At the GGA-PBE level, tin on the gallium site (site 2 of 4) in monoclinic Ga4Al2As5N (space group Pm) (1 out of 8) (remark: doubtful: it includes the strain energy of another functional's geometry) shows a substitution energy of 0.99 eV.

At the GGA-PBE level, Sb substituting for Si in β-tin Si (space group I41/amd) (1 in 48) (remark: doubtful: it includes the strain energy of another functional's geometry) shows a substitution energy of 0.79 eV.

According to PBE+D3(BJ), lead on the antimony site in rhombohedral diantimony tritelluride (space group R-3m) ((0001)-oriented, in-plane biaxial strain of -1%, 1 of 14 sites doped) (remark: doubtful) has a substitution energy of -0.31 eV.

According to PBE+D3(BJ), Bi substituting for Te in trigonal Te (space group P3121) (1 in 27) (remark: doubtful) has a substitution energy of -0.24 eV.

According to r2SCAN meta-GGA, cadmium on the gold site in rhombohedral LuAu3Al7 (space group R-3c) (1 out of 12) has a substitution energy of 2.05 eV.

According to GGA-PBEsol, antimony on the tin site in rhombohedral SnCSi6 (space group R3m) (1 out of 4) has a substitution energy of 0.19 eV.

According to GGA-PBEsol, niobium on the titanium site (site 2 of 2) in monoclinic HfZrTi2O8 (space group P2) (1 out of 4) has a substitution energy of 1.86 eV.

At the MACE-MPA-0 (machine-learned potential) level, In substituting for Al in GaAlPAs (space group R3m) (1 in 7) shows a substitution energy of 0.87 eV.

At the GGA-PBEsol level, Pb substituting for In in rock-salt InN (space group Fm-3m) (1 in 16) shows a substitution energy of 1.73 eV.

According to r2SCAN meta-GGA, Zr substituting for Ti in TiAlO3 (space group R-3) (1 in 8) (remark: doubtful: it includes the strain energy of another functional's geometry) has a substitution energy of -0.44 eV.

At the GGA-PBE level, cadmium on the indium site (site 1 of 2) in trigonal InGaAlN3 (space group P3m1) (1 out of 6) (remark: doubtful: it includes the strain energy of another functional's geometry) shows a substitution energy of 1.56 eV.

At the DFT-LDA level, cadmium on the mercury site in cubic HgTi3 (space group Pm-3m) (1 out of 8) shows a substitution energy of 0.56 eV.

At the SevenNet-0 (machine-learned potential) level, Au substituting for Mg in MgAl2S2Se2 (space group R-3m) (under -2.4% of biaxial strain in the (0001) plane (on the ordered crystal's own axes), 1 in 4) (remark: doubtful: it includes the strain energy of another functional's geometry) shows a substitution energy of 3.86 eV.

At the PET-OMAD-S (machine-learned potential) level, silicon on the arsenic site (site 2 of 2) in monoclinic Ta4As3P (space group C2) (1 out of 12) shows a substitution energy of 0.42 eV.

According to GGA-PBEsol, indium on the germanium site in hexagonal GeSiCSn (space group P63mc) (1 out of 8) has a substitution energy of 1.29 eV.

At the GGA-PBE level, titanium on the niobium site in rhombohedral Li2NbBiO6 (space group R-3) (1 out of 4) shows a substitution energy of 1.82 eV.

At the GGA-PBEsol level, germanium on the phosphorus site (site 5 of 5) in orthorhombic LiP5 (space group Pna21) (1 out of 20) (remark: doubtful: it includes the strain energy of another functional's geometry) shows a substitution energy of 1.05 eV.

According to MACE-MPA-0 (machine-learned potential), bismuth on the antimony site in trigonal Ge2SbGaTe5 (space group P3m1) (1 out of 4) (remark: doubtful: it includes the strain energy of another functional's geometry) has a substitution energy of -0.21 eV.

According to PET-OMat-S (machine-learned potential), bromine on the sulfur site (site 2 of 4) in monoclinic W3MoS4Te4 (space group Pm) (1 out of 8) (remark: doubtful: it includes the strain energy of another functional's geometry) has a substitution energy of 0.77 eV.

According to GGA-PBEsol, sulfur on the nitrogen site in trigonal In3NAs2 (space group P3m1) (1 out of 4) has a substitution energy of -2.58 eV.

At the GGA-PBEsol level, antimony on the copper site in tetragonal CuCr2Se4 (space group I41/amd) (1 out of 4) shows a substitution energy of 1.31 eV.

According to GGA-PBEsol, scandium on the titanium site (site 2 of 3) in orthorhombic TaTi3Si4 (space group Pmmm) (1 out of 12) has a substitution energy of 0.36 eV.

According to vdW-DF-cx, tin on the aluminum site in tetragonal IrAl2 (space group P4/mmm) (1 out of 16) (remark: doubtful: it includes the strain energy of another functional's geometry) has a substitution energy of 0.66 eV.

At the GGA-PBE level, indium on the cadmium site (site 2 of 3) in rhombohedral Cd5ZnSe6 (space group R3) (1 out of 10) (remark: doubtful: it includes the strain energy of another functional's geometry) shows a substitution energy of 0.80 eV.

At the r2SCAN+rVV10 level, antimony on the tellurium site (site 3 of 7) in trigonal Mo4SeTe7 (space group P3m1) (1 out of 21) shows a substitution energy of 1.19 eV.

According to r2SCAN meta-GGA, lead on the copper site in tetragonal CuBiOTe (space group P4/nmm) (1 out of 8) (remark: doubtful: it includes the strain energy of another functional's geometry) has a substitution energy of 0.89 eV.

According to SevenNet-0 (machine-learned potential), zinc on the magnesium site (site 3 of 3) in hexagonal LiMg7 (space group P-6m2) ((0001)-oriented, in-plane biaxial strain of +0.5%, 1 of 21 sites doped) has a substitution energy of -0.09 eV.

At the GGA-PBEsol level, nitrogen on the carbon site in cubic titanium(IV) carbide (1 out of 27) (remark: doubtful: it includes the strain energy of another functional's geometry) shows a substitution energy of -2.49 eV.

According to PET-OMat-S (machine-learned potential), aluminum on the carbon site in orthorhombic SiCO4 (space group C2221) (1 out of 4) has a substitution energy of -3.81 eV.

According to PET-MAD-S 1.6+D3(BJ) (machine-learned potential), lead on the indium site in luzonite-type InGa3As4 (1 out of 4) has a substitution energy of 1.24 eV.

According to GGA-PBEsol, oxygen on the nitrogen site in hexagonal TiMoN2 (space group P-6m2) (1 out of 18) has a substitution energy of -0.83 eV.

At the PET-OMat-S (machine-learned potential) level, Cl substituting for S in Nb2CS2 (space group R-3m) (1 in 14) (remark: doubtful: it includes the strain energy of another functional's geometry) shows a substitution energy of -0.78 eV.